Task: estimate the vdW-DF-cx result for a neutral Pt-site vacancy (8-fold site) in LaPt4Ni [P-31m] (supercell size: 36 atoms, reference: pure elements) (remark: doubtful: it includes the strain energy of another functional's geometry).
Answer: defect formation energy 2.6 eV

Q: What does r2SCAN give for a neutral Fe vacancy (site 2 of 3) in Fe3Co [P4/nmm] (32-atom cell, Co-rich)?
A: The defect formation energy is 2.5 eV.